DFT results

Compound & Symmetry & Functional & Remark & Result \\
\hline
MgCu$_{2}$GeTeSe$_{3}$ & Cm & PET-OMat-S+D3(BJ) (machine-learned potential) & - & wavenumber of the lowest-lying optical phonon at the Brillouin zone centre (negative if imaginary) 41.09 cm-1 \\
SrSnN$_{2}$ & I$\bar{4}$2d & GGA-PBEsol & - & computed electronic band gap 1.15 eV \\
V$_{2}$Ir$_{3}$Al & P4/mmm & mBEEF & - & density of states within about 0.4 eV of the Fermi energy 0.717 states/eV per atom \\
ScW$_{5}$ & Cmmm & GGA-PBEsol & - & Debye temperature (elastic) 326.0 K \\
ordered Ge$_{0.25}$Si$_{0.75}$O$_{2}$ & C2/m & PET-OMAD-S (machine-learned potential) & without LO-TO splitting & highest phonon wavenumber at q = 0 (without LO–TO splitting) 885 cm-1 \\
ZnPSeS$_{2}$ & C2/m & HSE06+BSE & - & BSE refractive index at 589 nm 2.825 \\
Fe$_{7}$Al$_{2}$ & P$\bar{3}$m1 & SCAN+rVV10 & - & net magnetic moment μ 1.88 μB/atom \\
Ba2SrO3 & Immm & GGA-PBEsol & - & static k value 57.8 \\